the reaction CH3OH* → CH3O* + H* on Rh(111) precovered with 11.9 F per nm², 1.01 nm² cell by rev-vdW-DF2 → O-H bond length in the transition state (breaking bond) 1.69 Å, TS imaginary mode frequency with a frozen slab (absolute value) 550 cm^-1, q_ads(TS), net Bader charge 0.03 e, ZPE correction to Ea,fwd -0.22 eV